We ran HSE06 hybrid DFT on Sc2Ag2Ti2Se7S (space group Cm) (remark: doubtful: it includes the strain energy of another functional's geometry) and found that its mixing enthalpy with respect to Imma ScAgTiS4 and Imma ScAgTiSe4 is 4.688 meV atom⁻¹.